| formula | symmetry | functional | elastic constant C44 [GPa] | elastic constant C55 [GPa] | elastic constant C66 [GPa] | elastic constant C14 [GPa] | elastic constant C15 [GPa] | elastic constant C16 [GPa] |
|---|---|---|---|---|---|---|---|---|
| Ni5(PO4)4 | No. 2 | r²SCAN+U | 45.4 | 50.2 | 43.6 | 17.7 | -15.3 | -8.7 |